h-boron nitride (P6_3/mmc, #194), (Be_B + Si_B) complex, at the measured lattice, charge -1, spin 1/2, about C1 symmetry, nucleus: N with 1 B at 1.40 Å, 1 Be at 1.57 Å and 1 Si at 1.66 Å, 1.66 Å from the atom with the most spin | DD-PBE0 on HSE06 geometries (remark: this charge is never the stable one) | isotropic ¹⁴N hfcc 12.1 MHz | ¹⁴N anisotropic hyperfine constant b (A∥ = a + 2b) 5.39 MHz | e²Qq/h (¹⁴N) -2.01 MHz | spin-up minus spin-down electron count in the atom's Voronoi cell 0.095 electrons
aluminum nitride, point defect S_N, charge 0, spin 1/2, about Cs symmetry, nucleus: N with 4 Al at 1.88 to 1.89 Å, 1.89 Å from the atom with the most spin | DD-PBE0 on HSE06 geometries | isotropic ¹⁴N hfcc 25.1 MHz | ¹⁴N anisotropic hyperfine constant b (A∥ = a + 2b) 1.22 MHz | e²Qq/h (¹⁴N) -0.36 MHz | spin-up minus spin-down electron count in the atom's Voronoi cell 0.036 electrons
beta-silicon nitride, (Mg_Si + Ti_Si) complex, charge -1, spin 1/2, about C1 symmetry, nucleus: N with 2 Si at 1.74 Å and 1 Mg at 2.02 Å, with the most spin | DD-PBE0 on HSE06 geometries | isotropic ¹⁴N hfcc 23.1 MHz | ¹⁴N anisotropic hyperfine constant b (A∥ = a + 2b) 36.1 MHz | e²Qq/h (¹⁴N) 4.98 MHz | spin-up minus spin-down electron count in the atom's Voronoi cell 0.746 electrons
gallium nitride, (Ge_Ga + v_N) complex, charge +1, spin 1/2, about C3v symmetry, nucleus: N with 1 Ge at 1.92 Å and 3 Ga at 1.97 Å, 1.92 Å from the atom with the most spin, mean of 3 alike | DD-PBE0 on HSE06 geometries | isotropic ¹⁴N hfcc 23.6 MHz | ¹⁴N anisotropic hyperfine constant b (A∥ = a + 2b) 3.33 MHz | e²Qq/h (¹⁴N) 0.94 MHz | spin-up minus spin-down electron count in the atom's Voronoi cell 0.067 electrons
IGZO (P2/m, #10), (N_O + N_O) complex, Ga and Zn ordered in rows, charge +2, spin 1, on the O site with 2 Ga and 2 Zn at a mean 1.99 Å and the O site with 3 In and 1 Zn at a mean 2.12 Å, about C1 symmetry, nucleus: N with 1 N at 1.29 Å, 1 Zn at 2.01 Å and 1 In at 2.22 Å, part of the defect and with the most spin | DD-PBE0 on HSE06 geometries (remark: the ground state is unsure) | isotropic ¹⁴N hfcc 17.1 MHz | ¹⁴N anisotropic hyperfine constant b (A∥ = a + 2b) -13.3 MHz | e²Qq/h (¹⁴N) 0.81 MHz | spin-up minus spin-down electron count in the atom's Voronoi cell 0.965 electrons
sinoite (disilicon dinitride oxide), (F_O + P_Si) complex, charge +1, spin 1/2, about C1 symmetry, nucleus: N with 1 P at 1.64 Å and 2 Si at 1.76 to 1.78 Å, 1.64 Å from the atom with the most spin | HSE | isotropic ¹⁴N hfcc 14.8 MHz | ¹⁴N anisotropic hyperfine constant b (A∥ = a + 2b) 7.73 MHz | e²Qq/h (¹⁴N) -2.61 MHz | η_EFG 0.68 | spin-up minus spin-down electron count in the atom's Voronoi cell 0.133 electrons | s contribution to the site's PAW-sphere spin magnetisation 0.007 electrons
rutile germanium dioxide, (N_O + N_O) complex, charge 0, spin 1, about C2h symmetry, nucleus: N with 3 Ge at 1.91 to 1.94 Å, part of the defect and with the most spin, mean of 2 alike | HSE | isotropic ¹⁴N hfcc 16.9 MHz | ¹⁴N anisotropic hyperfine constant b (A∥ = a + 2b) 21.2 MHz | e²Qq/h (¹⁴N) 3.89 MHz | η_EFG 0.08 | spin-up minus spin-down electron count in the atom's Voronoi cell 0.898 electrons | s contribution to the site's PAW-sphere spin magnetisation 0.023 electrons
magnesium oxide, (N_O + H_i) complex, charge -1, spin 1/2, about Cs symmetry, nucleus: N with 6 Mg at 2.03 to 2.06 Å, part of the defect, 3.43 Å from the atom with the most spin | DD-PBE0 on HSE06 geometries (remark: this charge is never the stable one) | isotropic ¹⁴N hfcc -0.34 MHz | ¹⁴N anisotropic hyperfine constant b (A∥ = a + 2b) 0.07 MHz | e²Qq/h (¹⁴N) -0.04 MHz | spin-up minus spin-down electron count in the atom's Voronoi cell -0.001 electrons
monoclinic ZrO2 (P21/c), Al on Zr's site next to N on O's site, charge -1, spin 1/2, on the O site with 3 Zr at a mean 2.09 Å, about C1 symmetry, nucleus: N with 1 Al at 2.00 Å and 2 Zr at 2.20 to 2.22 Å, part of the defect and with the most spin | HSE (remark: this charge is never the stable one) | isotropic ¹⁴N hfcc 19.8 MHz | ¹⁴N anisotropic hyperfine constant b (A∥ = a + 2b) 37.3 MHz | e²Qq/h (¹⁴N) 6.10 MHz | η_EFG 0.25 | spin-up minus spin-down electron count in the atom's Voronoi cell 0.884 electrons | s contribution to the site's PAW-sphere spin magnetisation 0.018 electrons
alpha-alumina (R-3c, #167), (N_O + Zn_Al) complex, charge 0, spin 1, about C1 symmetry, nucleus: N with 3 Al at 1.90 to 2.23 Å and 1 Zn at 2.28 Å, part of the defect and with the most spin | r2SCAN on HSE06 geometries (remark: in a test radical the isotropic part was over 25% off the all-electron value) | isotropic ¹⁴N hfcc 37.8 MHz | ¹⁴N anisotropic hyperfine constant b (A∥ = a + 2b) -19.0 MHz
germanium, (N_Ge + v_Ge) complex, at the measured lattice, charge -2, spin 1/2, about Cs symmetry, nucleus: N with 3 Ge at 1.94 to 1.95 Å, part of the defect, 4.18 Å from the atom with the most spin | HSE (remark: probably depends on the cell's size; sensitive to the k-mesh) | isotropic ¹⁴N hfcc 0.13 MHz | ¹⁴N anisotropic hyperfine constant b (A∥ = a + 2b) 0.17 MHz | e²Qq/h (¹⁴N) -4.74 MHz | η_EFG 0.05 | spin-up minus spin-down electron count in the atom's Voronoi cell 0.004 electrons | net p-electron spin within the atom's projector augmented-wave sphere 0.002 electrons
baddeleyite-type hafnium oxide, (N_O + Sn_Hf) complex, charge +2, spin 1/2, on the O site with 3 Hf at a mean 2.08 Å, about C1 symmetry, nucleus: N with 1 O at 1.39 Å and 2 Hf at 2.14 to 2.24 Å, part of the defect and with the most spin | DD-PBE0 on HSE06 geometries | isotropic ¹⁴N hfcc 31.8 MHz | ¹⁴N anisotropic hyperfine constant b (A∥ = a + 2b) 40.2 MHz | e²Qq/h (¹⁴N) -7.13 MHz | spin-up minus spin-down electron count in the atom's Voronoi cell 0.778 electrons